Calculated properties

Within r²SCAN, RbSrCl₃ (Pnma) is found to have a volume per atom of 34 Å^3/atom.
Within r²SCAN+rVV10, BaLa5Sb2Te4 (P4/mmm) is found to have a volume per atom of 35 Å^3/atom.